formula, symmetry, method, result
orthorhombic La2Ni9Ga, No. 65, r2SCAN, lanthanum 5d density of states at the Fermi energy per eV per lanthanum atom 0.34; lanthanum 4f density of states at the Fermi energy per eV per lanthanum atom 0.047; nickel 3d density of states at the Fermi energy per eV per nickel atom 0.71; gallium 4s density of states at the Fermi energy per eV per gallium atom 0.034; gallium 4p density of states at the Fermi energy per eV per gallium atom 0.36
trigonal Hf3Rh2Ir, No. 164, r2SCAN, hafnium 5d density of states at the Fermi energy per eV per hafnium atom 0.71; rhodium 4d density of states at the Fermi energy per eV per rhodium atom 0.69; iridium 5d density of states at the Fermi energy per eV per iridium atom 0.60